Calculated properties

With r²SCAN with spin–orbit coupling, we obtain for conduction-band electrons in AgNb3O8 [Ibam, #72] a highest power factor normalised by the relaxation time at 300 K of 8.5 ×10¹⁰ W/(m K² s), a highest power factor normalised by the relaxation time at 600 K of 18 ×10¹⁰ W/(m K² s) and a highest power factor normalised by the relaxation time at 900 K of 24 ×10¹⁰ W/(m K² s).